First-principles data

Q: What does DFT (PBEsol) give for Ni2 Pd1 (#164)?
A: The enthalpy of formation is 0.1 eV per atom.

Q: What does rVV10 give for Hf1 Nb1 S2 Te2 (#156)?
A: The enthalpy of formation is -0.9 eV per atom.

Q: What does DFT (PBEsol) give for Au1 Ni1 Pt8 Ru2 (#25) (2 + 2 superlattice)?
A: The enthalpy of formation is 0.1 eV per atom.

Q: What does MACE-MPA-0 (machine-learned potential) give for Al3 Fe1 La1 (#221)?
A: The enthalpy of formation is -0.4 eV per atom.